{"compound": "gaseous SeCl(NiPr2)⁺", "system": "doublet, cation of: chloro(diisopropylamido)selenium", "method": "ωB97X-D3(BJ)", "remark": "the ion is at best metastable", "distance between the selenium and chlorine atoms [angstrom]": 2.106, "distance between the selenium and nitrogen atoms [angstrom]": 1.772, "∠Cl–Se–N [degrees]": 102}